Formula & Symmetry & Method & Result \\
\hline
La$_{3}$Bi & Pm-3m & r²SCAN+rVV10 & free-carrier plasma energy without interband screening 4.76 eV; position of the lowest plasmon resonance 10.25 eV; −Re(ε)/Im(ε) at a wavelength of 633 nm 0.79; solar absorptance at zero transmittance 34 %; T$_{vis}$ of a 10 nm film 34 %; mean imaginary part of the interband dielectric function from 800 to 2500 nm 46 \\
RbBiSiS$_{4}$ & P2$_{1}$/c & r²SCAN+rVV10 & Pugh's ductility index (B/G) 1.57; compressional wave velocity 3.31 km s⁻¹; transverse wave speed c$_{T}$ 1.94 km s⁻¹; Debye-averaged speed of sound 2.15 km s⁻¹; Debye temperature 216 K; minimum lattice thermal conductivity κ$_{min}$ 0.45 W/m·K \\
La$_{3}$ZrO & Pm-3m & r²SCAN+rVV10 & ⟨q$_{Bader}$⟩(La) 0.74 e; ⟨q$_{Bader}$⟩(Zr) -0.76 e; ⟨q$_{Bader}$⟩(O) -1.45 e \\
Ti$_{6}$Si$_{2}$P & P-62m & r²SCAN & N(E$_{F}$) 0.34 per eV per atom \\